rhombohedral CsS2Sc [R3m, #160]
functional: r2SCAN meta-GGA
formation energy: -2.0 eV/atom

monoclinic CGaLa3 [C2/m, #12]
functional: r2SCAN meta-GGA
formation energy: -0.4 eV/atom

corundum-type O3Ti2 [R-3c, #167]
functional: RPA@r²SCAN
formation energy: -3.1 eV/atom
experimental value: formation enthalpy -1570 kJ/mol (298 K)

monoclinic Co4Fe4Ge3Si [Pm, #6]
functional: DFT (PBEsol)
formation energy: -0.2 eV/atom

tetragonal CdSe4TeZn4 [I-4m2, #119]
functional: mBEEF
remark: doubtful: it includes the strain energy of another functional's geometry
formation energy: -0.7 eV/atom

Hg2MgZn3SSe5 [Cm]
functional: r2SCAN meta-GGA
formation energy: -0.7 eV/atom

Mo6Ni7 [R-3m]
functional: DFT (PBEsol)
formation energy: -0.1 eV/atom

monoclinic I4MoOTl [C2, #5], two-dimensional structure, 1 layer thick
functional: rVV10
remark: not the ground state
formation energy: -0.9 eV/atom

monoclinic PtS6SeTe [Cm, #8]
functional: PET-MAD-S 1.6+D3(BJ) (machine-learned potential)
formation energy: -0.1 eV/atom

tetragonal AgAlSe4Si [I-4, #82]
functional: DFT (PBEsol)
formation energy: -0.5 eV/atom

Pd4P [I41/a]
functional: DFT-LDA
remark: doubtful: it includes the strain energy of another functional's geometry
formation energy: -0.4 eV/atom

monoclinic Ga2S3Se2 [Cm, #8]
functional: HSE06 hybrid DFT
formation energy: -0.4 eV/atom

monoclinic Fe3Ga3HfIrRh2Ti2 [Cm, #8]
functional: OFR2
remark: doubtful: it includes the strain energy of another functional's geometry
formation energy: -0.6 eV/atom

ScAlGeSe [I-4m2]
functional: DFT (PBEsol)
formation energy: -0.7 eV/atom

rhombohedral AlCaGaIr [R3m, #160]
functional: HSE06 hybrid DFT
remark: doubtful: it includes the strain energy of another functional's geometry
formation energy: -0.7 eV/atom

cubic Ge4Li4Lu3Pt4Y [P-43m, #215]
functional: HSE06 hybrid DFT
formation energy: -1.0 eV/atom